Calculated properties

Q: What does rev-vdW-DF2//r2SCAN+rVV10 give for the reaction [C6H6N]* + Ru(EtCp)(NC4H4) → EtCp* + [C6H6N]Ru(NC4H4) (Ru(EtCp)(NC4H4) = (ethylcyclopentadienyl)(pyrrolyl)ruthenium) at a full inhibitor layer of aniline (bound by aniline → C6H6N* + ½ H2; 4.5 per nm²) on clean TiN(100) surface (A = 1.78 nm² per cell) (remark: not checked against measurements; from a constrained structure, not a true saddle; its electronic state is in doubt)?
A: The activation barrier (from the adsorbed state) is 6.81 eV.